## Cu2Pd3 [No. 166]
SevenNet-l3i5 (machine-learned potential) results
softest optical mode frequency at q = 0 (negative if unstable): 59.14 cm⁻¹

## Pu2O2S [P-3m1], +0.8% uniaxial strain along [0001]
optPBE-vdW results
softest optical mode frequency at q = 0 (negative if unstable): 76.80 cm⁻¹

## C20H8N2S4 [No. 4], under an applied pressure of 4.5 GPa
r2SCAN+D3(BJ) results
softest optical mode frequency at q = 0 (negative if unstable): 19.03 cm⁻¹

## MnCrFe2 [No. 225]
SOGGA11 results
softest optical mode frequency at q = 0 (negative if unstable): 193.4 cm⁻¹

## Ta3YO9 [No. 62]
DFT (PBEsol) results
softest optical mode frequency at q = 0 (negative if unstable): 42.51 cm⁻¹
direction-averaged optical dielectric constant: 5.576
directionally averaged long-wavelength refractive index: 2.361

## PdTa3 [No. 63]
PET-OMat-S (machine-learned potential) results
softest optical mode frequency at q = 0 (negative if unstable): 60.20 cm⁻¹

## C12H12O4 [No. 12], under an applied pressure of 4.5 GPa
rVV10 results
softest optical mode frequency at q = 0 (negative if unstable): 24.56 cm⁻¹

## PbSrF6 [No. 148]
PET-MAD-S 1.6+D3(BJ) (machine-learned potential) results
softest optical mode frequency at q = 0 (negative if unstable): 99.89 cm⁻¹